Simulation summary

When orthorhombic TiCa2O4 in Pbca, No. 61 is calculated with HSE06, the computed least direct gap is 3.99 eV.